{"formula": "CaNi2F6", "sg": "P-31m", "xc": "r²SCAN+U", "shear modulus G [GPa]": 35, "elastic modulus (E) [GPa]": 92}
{"formula": "TiSe3 (titanium triselenide)", "sg": "P2_1/m", "xc": "r²SCAN+rVV10", "shear modulus G [GPa]": 23, "elastic modulus (E) [GPa]": 57}